We ran LDA on AlCuMg₆ (Amm2, #38) and found that its formation energy per atom is 0.04 eV/atom.
When Al₂Ga₅As₄Sb₃ (R3m, #160) is calculated with r2SCAN+D4, the formation energy per atom is -0.33 eV/atom.
We ran MACE-MPA-0 (machine-learned potential) on BaNa2HfSe3S (Cm) and found that its formation energy per atom is -1.46 eV/atom.
We ran RPA@r2SCAN on PdZnF4 (I-4) (remark: doubtful: it includes the strain energy of another functional's geometry) and found that its formation energy per atom is -1.80 eV/atom.